We ran r2SCAN+U on Cs2TlNi2F7 (I4/mmm) and found that its magnetization M is 0.00 μB/atom.
We ran r2SCAN+U on V5O12 (P21/c, monoclinic) and found that its distance to the convex hull is 28 meV per atom and its mass density is 2.97 g/cm^3.
We ran r2SCAN on CoTi2Te4 (C2/m) and found that its D(EF) is 0.54 per eV per atom.
When La3RuAl3Ge2 (P-62m, hexagonal) is calculated with r2SCAN, the unscreened free-carrier plasma energy ħω_p is 2.48 eV, the lowest unscreened intraband plasma energy over electric-field directions is 2.31 eV, the lowest plasmon frequency is 13.85 eV, the opaque-surface solar absorptance α_sol is 50 %, the T_vis of a 10 nm film is 19 % and the width of the photon-energy range with hyperbolic dispersion is 0.00 eV.
We ran r2SCAN+rVV10 on DyAcPdTe3 (P21/m, monoclinic) (remark: 4f levels left out) and found that its calculated band gap is 0.00 eV.
When La6CrGe2S14 (P1) is calculated with r2SCAN shifted to the HSE06 gap, the long-wavelength refractive index is 2.46, the optical dielectric constant is 6.06, the refractive index n (λ = 589 nm) is 2.63, the birefringence in the long-wavelength limit is 0.036, the optical birefringence at 589 nm is 0.118 and the direct optical absorption onset E_onset at 1 μm⁻¹ is 1.97 eV.
We ran r2SCAN on Ba3Sr6Mg (P21/m) and found that its magnetization M is 0.00 μB/atom.
We ran r2SCAN on Y2CoIr (Fm-3m) and found that its spectral reflectance R(λ) at 450 nm is 47 %, its spectral reflectance R(λ) at 550 nm is 50 %, its spectral reflectance R(λ) at 633 nm is 57 % and its spectral reflectance R(λ) at 650 nm is 57 %.
We ran r2SCAN on RbPaTiO5 (C2/c) and found that its atomic volume is 17.4 Å³ per atom.
When Ho6FeBi2 (P-62m) is calculated with r2SCAN+rVV10 (remark: 4f levels left out), the electronic density of states N(EF) with SO coupling is 0.67 per eV per atom.
We ran r2SCAN on Cs2RbAsO4 (Imm2) and found that its me* is 0.47 mₑ.
When CoZn6 (Cmmm, orthorhombic) is calculated with r2SCAN, the bulk resistivity times mean free path along the axis where the product is largest is 33.7 ×10⁻¹⁶ Ω m².